Relaxed structures from a DFT study of AlH2I adsorbed on Cu(111)

They can include metastable forms and reference structures, such as a clean host or a free molecule. Learned potentials proposed many of the starting structures, and made any amorphous part.

A slab (AlCu64H2I), relaxed in rev-vdW-DF2 with the first 32 atoms held:
68
Lattice="10.2041 0 0 -5.102 8.837 0 0 0 22.5" pbc="T T F"
Cu 1.276 0.736 6
Cu 3.826 0.736 6
Cu 6.378 0.736 6
Cu 8.929 0.736 6
Cu 0 2.946 6
Cu 2.551 2.946 6
Cu 5.102 2.946 6
Cu 7.653 2.946 6
Cu -1.276 5.155 6
Cu 1.275 5.155 6
Cu 3.826 5.155 6
Cu 6.378 5.155 6
Cu -2.551 7.364 6
Cu 0 7.364 6
Cu 2.551 7.364 6
Cu 5.102 7.364 6
Cu 0 0 8.083
Cu 2.551 0 8.083
Cu 5.102 0 8.083
Cu 7.653 0 8.083
Cu -1.276 2.209 8.083
Cu 1.275 2.209 8.083
Cu 3.826 2.209 8.083
Cu 6.378 2.209 8.083
Cu -2.551 4.418 8.083
Cu 0 4.418 8.083
Cu 2.551 4.418 8.083
Cu 5.102 4.418 8.083
Cu -3.827 6.628 8.083
Cu -1.276 6.628 8.083
Cu 1.276 6.628 8.083
Cu 3.826 6.628 8.083
Cu -0.032 1.49 10.14
Cu 2.523 1.485 10.133
Cu -1.305 3.698 10.142
Cu 3.79 3.694 10.14
Cu 5.07 5.91 10.146
Cu -3.854 8.122 10.148
Cu -1.306 8.11 10.134
Cu 5.084 1.485 10.157
Cu 7.61 1.489 10.162
Cu 1.242 3.716 10.163
Cu 6.346 3.698 10.155
Cu -2.581 5.916 10.154
Cu -0.029 5.913 10.158
Cu 2.511 5.913 10.155
Cu 1.244 8.13 10.188
Cu 3.781 8.112 10.165
Cu 3.754 0.747 12.201
Cu 1.23 0.762 12.212
Cu 8.915 0.764 12.2
Cu -0.042 2.96 12.201
Cu 2.514 2.953 12.202
Cu 5.044 2.992 12.204
Cu 7.623 3.004 12.202
Cu -1.339 5.166 12.195
Cu 1.227 5.153 12.239
Cu 3.806 5.165 12.19
Cu 6.335 5.185 12.221
Cu -2.61 7.389 12.231
Cu -0.098 7.387 12.216
Cu 2.543 7.375 12.234
Cu 5.075 7.384 12.209
Cu 6.378 0.824 12.283
H 6.584 0.951 13.905
Al 5.057 0.114 14.224
I 1.271 6.472 14.645
H 4.477 0.4 15.669
